Calculated properties

TiCl4/Al-terminated Al3Ti(110) with an Ti precoverage of 17.9 nm⁻², 1.4 nm² cell by rev-vdW-DF2 (remark: the surface itself rearranges; the program warned about an electronic state; it may split as it lands) -> shortest bond from adsorbate Ti to surface Ti 2.71 Å, shortest bond from adsorbate Cl to surface Ti 2.38 Å, longest Ti-Cl bond length within the adsorbate 2.64 Å